First-principles data

crystal  case  theory  remark  result
O vacancy in the vicinity of the a-InGaZn4O7/a-Al2O3 interface  z = 3.7 Å into a-InGaZn4O7 (z = 0 at interface 1), bonding neighbors: 1 In, 3 Zn  r2SCAN  one site in one model; a metastable level in HSE06; the glass itself may hold the carrier; the same calculation in HSE06 missed its lab check  +1/0 CTL referenced to the VBM of amorphous InGaZn4O7 0.82 eV
V_O + N near the interface of a-HfO2 on a-InGaZn4O7  at a depth of 6.7 Å in amorphous InGaZn4O7 from interface 1  r2SCAN  one site in one model; the glass itself may hold the carrier; includes a wider rearrangement of the stack; the same calculation in HSE06 missed its lab check  +3/+2 CTL referenced to the VBM of amorphous InGaZn4O7 0.30 eV; +2/+1 CTL referenced to the VBM of amorphous InGaZn4O7 0.77 eV; +2/0 CTL referenced to the VBM of amorphous InGaZn4O7 0.74 eV; +1/-1 CTL referenced to the VBM of amorphous InGaZn4O7 0.73 eV